Simulation summary

* BeCdZnSe3 (Imm2), uniaxial [010] strain of -3.6%: DD-r2SCANH calculated lowest direct bandgap 2.550 eV
* In6AlSb7 (R3): evGW@r2SCAN calculated lowest direct bandgap 0.372 eV
* BiN2F5 (Immm), (100) biaxial strain, ε = +3%: PBEsol0 calculated lowest direct bandgap 5.375 eV
* C5N4 (R3c), +3% biaxial strain in the (11-20) plane, other dimensions held: HSE12 calculated lowest direct bandgap 8.223 eV, 50th-percentile optical transition energy 10.81 eV
* LiCdInSe3 (Cm), (010) biaxial strain, ε = +1%: HSEsol calculated lowest direct bandgap 1.845 eV, harmonic mean of the directional hole effective masses 0.443 m₀
* Cu2CdHfSe4 (I-42m), +1% uniaxial strain along [001], other dimensions held: TASK calculated lowest direct bandgap 1.476 eV
* Ba2Sc2O5 (C2/m): r2SCAN+rVV10 calculated lowest direct bandgap 4.280 eV
* MgPb4Se5 (R-3m): DFT (LDA) calculated lowest direct bandgap 0.402 eV
* CdSiP2 (cadmium silicon phosphide) (I-42d): DFT (LDA) calculated lowest direct bandgap 1.244 eV; vs measured: smallest direct gap = 2.75 eV (chalcopyrite, 300 K, A, B, C transitions unresolved, electroreflectance)
* La3Li3Bi4 (I-43d): PBEsol0 calculated lowest direct bandgap 1.320 eV
* InGa3P2As2 (P3m1): r2SCAN+D3(BJ) calculated lowest direct bandgap 1.046 eV
* half-Heusler ZrPdPb (F-43m): DFT-HSE06 calculated lowest direct bandgap 1.394 eV, G_Hill 55.50 GPa, Hill Young's modulus E_H 144.5 GPa, elastic constant C11 183.0 GPa, elastic constant C12 91.01 GPa, elastic constant C44 62.92 GPa
* CaNaAuGeS4 (C2), in the CaAgAuGeS4 lattice: DFT-PBEsol calculated lowest direct bandgap 1.243 eV
* Hg6S5Se (C222): TASK calculated lowest direct bandgap 0.192 eV
* CdHg4Se3Te2 (Cm): HISS calculated lowest direct bandgap 0.393 eV
* HgMg2S2Te (P3m1), uniaxial [0001] strain of +1%: DFT-HSE06 calculated lowest direct bandgap 0.360 eV, energy difference ΔE with respect to the unstrained lattice 0.526 meV/atom, σ (uniaxial, tension positive) 0.662 GPa
* alpha-Bi2SeO5 (Aem2), +5.4% shear strain between [001] and [100]: DD-RSH-CAM calculated lowest direct bandgap 5.025 eV
* Sn3AsO4F3 (R3): HSEsol calculated lowest direct bandgap 4.273 eV
* Ag2PbSiO4 (I-4), P = 16 GPa: GW (G0W0 from PBEsol) calculated lowest direct bandgap 2.082 eV
* IrNTe (P2_1/c): RS-DDH calculated lowest direct bandgap 1.433 eV
* Cs2AgCuBr6 (I4/mmm), +3% biaxial strain in the (001) plane: DFT-r2SCAN calculated lowest direct bandgap 0.247 eV
* Bi2S2Se (Immm): WC calculated lowest direct bandgap 0.780 eV
* chalcopyrite-type CuPN2: r2SCAN+rVV10 calculated lowest direct bandgap 2.400 eV
* ordered Si0.5Sn0.5 (Pnnm): DFT-r2SCAN calculated lowest direct bandgap 0.873 eV